Formula; System; Functional; Remark; Result
polar orthorhombic (Pca21) Hf0.5Zr0.5O2 with Sc on 12.5% of the cation sites and Mo on 6.25% of the cation sites; stress-free, one quasi-random Hf13Zr13Sc4Mo2O64 cell, single domain, axis 1 the long one and 3 along the polarization as counted from fluorite; HSE06; not checked against measurements; "piezo coefficient d33 -3.6 pm/V; piezo coefficient d31 -13.1 pm/V; piezo coefficient d32 -2.2 pm/V; piezo coefficient d15 -10.8 pm/V; piezo coefficient d24 4.6 pm/V; d33,f (clamped film, along c) -5.89 pm/V"
monoclinic zirconia; complex of interstitial O and a Ta atom occupying a Zr lattice site, charge 0, spin 1/2, about C1 symmetry, nucleus: O with 1 O at 2.03 Å and 3 Zr at 2.10 to 2.21 Å, 2.03 Å from the atom with the most spin; r²SCAN on HSE06 geometries; "this charge is never the stable one; in a test radical the isotropic part was over 25% off the all-electron value"; "Fermi contact hyperfine coupling a_iso of ¹⁷O -70.4 MHz; anisotropic ¹⁷O hyperfine coupling constant b (A∥ = a + 2b) -66.4 MHz"
amorphous In-Ga oxide (In:Ga = 1:2); "Ga atom (bonded to 4 O; 3.88 Å from the defect) at an O vacancy holding two H (charge 0; as two H on metals; the missing O was bonded to 1 In and 2 Ga; nearest metals Ga at 2.0 Å, Ga at 2.2 Å, In at 2.3 Å, Ga at 2.8 Å and Ga at 3.5 Å)"; HSE06 on r²SCAN geometries; "such values missed their lab check; a learned potential made the glass"; nuclear quadrupole coupling constant C_Q of ⁷¹Ga 11.5 MHz
Ni substituting for Al at the Σ3 (111)[1-10] symmetric tilt grain boundary in CsCl-type RuAl; 6.49 solute atoms per nm²; r²SCAN + Landauer transport; "this method missed its lab check on pure metals' clean boundaries; the functionals differ widely on the added resistance; the functionals differ on the solute's moment; may not be converged"; "RA of the spin-up channel alone 4.51 fΩ m²; spin-resolved specific resistance (spin down) 3.92 fΩ m²"
germanium-doped Zn2SnO4 (P4122) with Ge substituting on 3.12% of Zn sites (7.7×10²⁰ cm⁻³); periodic array of neutral dopants, site beside 6 O, at the undoped r2SCAN lattice, site symmetry 2, no spin-orbit coupling; TASK on r²SCAN geometries; "not checked against measurements; another form is close in energy, and other methods may prefer it"; "Fermi-surface band velocity as a fraction of the undoped band's, corrected for folding by the dopant superlattice 1.02; retained spectral weight (unfolded band, Fermi surface) 93 %; contribution of germanium orbitals to the band on the Fermi surface (FS) 2.3 %; fraction of the band on the replaced host atom prior to doping, at the Fermi surface 0.5 %"
organosilicate glass (SiCOH) with CH3/Si = 1 (Si22C22O33H66 model); reaction Si-CH3 + CH3OH → Si-OCH3 + CH4 of one molecule with one Si-CH3 bond, at one 1.84 Å bond picked as typical, with the attacked Si bonded to 3 O and 1 C, and the leaving C to 3 H and 1 Si at angles of 110°, 111° and 113° to the bond; r²SCAN on r²SCAN+rVV10 geometries; "barely checked against measurements; the glass is a bond-switching model; probably about 0.2 eV too low, to judge by coupled cluster on molecules"; "E(TS) − E(free molecule) − E(empty glass) 2.25 eV; barrier height from the molecule's lowest-energy configuration adjacent to the bond 2.16 eV"
wurtzite AlN with Y on 8.33% of the cation sites; (0001) film at -2% biaxial strain, one quasi-random Al44Y4N48 cell, uniform polarization reversal through the layered hexagonal structure; r²SCAN; -; Psp (half the switching charge along c) 136.8 μC/cm2
ZB indium phosphide; Ta atom occupying an In lattice site, net spin 0 μB at charge +2 and 1 μB at charge +1; DD-r²SCAN; -; "ΔQ (+2/+1) 1.52 amu^½ Å; largest shift in atomic position between the relaxed +2 and +1 charge states 0.04 Å"